reactant complex of the gas-phase abstraction Ru(CH2CHCHCH2)(PhEt) + O → Ru(cyclo[C(CH2CH2)CHCHCHCHCH])(CH2CHCHCH2) + OH, triplet; PhEt: ethylbenzene / PW6B95-D3(BJ)//ωB97X-D3(BJ) (remark: not checked against measurements) / H_rel (298 K, separated reactants as zero): -206.2 kJ mol⁻¹
VN (P-6m2), K solute, Δμi ≤ 0 and vacancy E_f ≥ 0 as the only bounds on the rich limits, no limits from other compounds / optB86b-vdW on r2SCAN geometries (remark: the same calculation in r2SCAN missed its lab check; a structure wasn't relaxed in its final electronic state; this route is in doubt) / equilibrium activation energy Q for diffusion via V vacancies in the V-rich limit, measured from its lowest-energy site: 6.47 eV / equilibrium activation energy for diffusion by the V vacancy mechanism, relative to its most stable site (N-rich limit): 3.73 eV
bare Rh(111), ordered monolayer of the phosphonic acid C8H19O3P (R-PO(OH)2 → RPO3* + H2, R = octyl) / rev-vdW-DF2 (remark: not checked against measurements; a small difference, which magnifies errors) / reaction energy ΔEr per molecule inserted into the monolayer (from 3.22 to 4.02 molecules/nm², negative if downhill): -1.5 eV / reaction energy ΔEr per molecule inserted into the monolayer (from 4.02 to 4.60 molecules/nm², negative if downhill): -1.2 eV
non-crystalline Al2O3 with F, in reconstructed form, one impact of a neutral 50 eV Ar atom, incidence ⊥ surface, Al 0.41 Å off the incident axis at depth 1.6 Å, O 1.94 Å off it at depth 0.8 Å, slab T = 0 K, depth from the top host atom (+ below, − above) / r2SCAN molecular dynamics (remark: one trajectory, not a mean; a learned potential made the glass) / projectile kinetic energy at 32.6 fs: 2.57 eV / projectile kinetic energy at 50.4 fs: 2.23 eV / projectile kinetic energy at 151 fs: 1.16 eV / projectile kinetic energy at 210 fs: 2.86 eV / projectile kinetic energy at 261.6 fs: 2.83 eV / projectile kinetic energy at 314.4 fs: 2.81 eV